Simulation summary

compound, space group, system, theory, remark, result
NbTi₃O₈, "Cmmm, orthorhombic", "In_Ti center (site 1 of 2), 1-in-6 replacement", DFT-PBEsol, doubtful, D(E) averaged from about 0.4 eV below to about 0.4 eV above EF 0.218 states/eV per atom
eta2-AlCu, "C2/m, monoclinic", "(100) surface plane, 10.9 Å slab", revPBE, doubtful: it includes the strain energy of another functional's geometry, surface energy σ 1.4 J/m2
CrB-type ZrNi, -, "(001) surface plane, 6.0 Å slab", DFT-PBE, -, work function φ 3.8 eV
V₆O₇F₅, "Amm2, orthorhombic", "v_O[0] center (site 1 of 3), 36-atom supercell, elemental reference states", DFT-PBEsol, -, ΔEf 5.4 eV